Simulation summary

Task: estimate the DFT (PBEsol) result for rhombohedral LaSc3O6 (space group R3) (remark: doubtful).
Answer: harmonic average of the effective mass of holes over crystal directions 2.121 mₑ

Task: estimate the BEEF-vdW result for monoclinic BaLaCuS3 (space group P21/m).
Answer: harmonic average of the effective mass of holes over crystal directions 1.655 mₑ

Task: estimate the DFT (PBEsol) result for hexagonal MoTe2 (space group P-6m2).
Answer: harmonic average of the effective mass of holes over crystal directions 0.888 mₑ

Q: What does r2SCAN+SOC give for rhombohedral CsLaTe2 (space group R3m)?
A: The harmonic average of the effective mass of holes over crystal directions is 0.587 mₑ.

Q: What does r2SCAN meta-GGA give for monoclinic Mg2Cd2Te3Se (space group C2)?
A: The harmonic average of the effective mass of holes over crystal directions is 0.371 mₑ, the Hill shear modulus is 14.37 GPa, the Young's modulus (Voigt–Reuss–Hill average) is 38.63 GPa, the excess enthalpy over a mechanical mixture of I-42d MgCdSe2 and I-42d MgCdTe2 is 7.956 meV/atom, the isotropic Poisson ratio (VRH) is 0.344 and the polycrystalline P-wave velocity is 3.593 km s⁻¹.

Task: estimate the r2SCAN meta-GGA result for monoclinic Sc2V2As3PO16 (space group Cm) (remark: doubtful).
Answer: harmonic average of the effective mass of holes over crystal directions 3.803 mₑ

Q: What does vdW-DF3-opt2 give for a freestanding sheet of orthorhombic LiZnCl3 (space group Cmc21) (number of layers: 2)?
A: The harmonic average of the effective mass of holes over crystal directions is 4.438 mₑ.

Q: What does LMBJ give for monoclinic AgZnPS2O2 (space group C2) (remark: doubtful)?
A: The harmonic average of the effective mass of holes over crystal directions is 1.250 mₑ.